formula, case, functional, remark, "peak energy shift ΔE_peak vs. the clean surface (proposed path, gas-referenced energies) [eV]"
reaction Rh(C2H4)2(acac)* → Rh(C2H4)(acac)* + C2H4* on Rh(111) precovered with 10.2 Si per nm², "1.57 nm² cell, acac: acetylacetonate", rev-vdW-DF2, this method missed its lab check on clean surfaces' barriers; no saddle was found on the path; the clean surface's value is doubtful; further bonds break past the saddle; it binds differently on the clean surface, -0.97
reaction Ir(C2H4)2(Cp)* → Ir(C2H4)(Cp)* + C2H4* on Ir(111) precovered with 1.2 (Cp) per nm², supercell area of 1.61 nm², rev-vdW-DF2, this method missed its lab check on clean surfaces' barriers; no saddle was found on the path; it binds differently on the clean surface; the clean surface's value is doubtful, 0.56
reaction Mo((CH3)3CN)2Cl2* → Mo((CH3)3CN)2Cl* + Cl* on Mo(110) precovered with 9.1 NH per nm², supercell area of 1.75 nm², optB88-vdW//rev-vdW-DF2, "the same calculation in rev-vdW-DF2 missed its lab check on clean surfaces' barriers; the layer has a lower arrangement that the search missed; the barrier may be far too high, as the path may not begin at the reactant's lowest pose; no saddle was found on the path; the clean surface's value is doubtful", 2.18
the reaction Ru(CO)2* → Ru(CO)* + CO* on Ru/Si-terminated CsCl-type RuSi(110) precovered with 8.2 SiCl per nm², 0.97 nm² cell, optB88-vdW//rev-vdW-DF2, "the same calculation in rev-vdW-DF2 missed its lab check on clean surfaces' barriers; the layer has a lower arrangement that the search missed; the barrier may be too high, as the path starts above the reactants' lowest state; the surface itself rearranges; the layer rearranges into a higher form than its reference, and a lower one may exist; the search may have missed a lower arrangement of the layer; the layer is metastable; no saddle was found on the path", 0.70
decomposition of SiH3N(CH3)2* to SiH2N(CH3)2* + H* over silicon-terminated CoSi2(111) with preadsorbed cobalt (5.4 atoms/nm²), supercell area of 1.12 nm², RPBE//rev-vdW-DF2, the clean surface was searched harder than the layer; no saddle was found on the path; it binds differently on the clean surface; the clean surface's value is doubtful, -2.26
surface step RhF6* → RhF5* + F* on the Si-terminated (011) facet of MnP-structured RhSi (axis convention b < a < c) at 12.6 Si/nm² precoverage, supercell area of 1.58 nm², optB88-vdW//rev-vdW-DF2, "the same calculation in rev-vdW-DF2 missed its lab check on clean surfaces' barriers; the surface itself rearranges; the layer rearranges into a higher form than its reference, and a lower one may exist; the search may have missed a lower arrangement of the layer; no saddle was found on the path; the clean surface's value is doubtful; further bonds break past the saddle", -1.74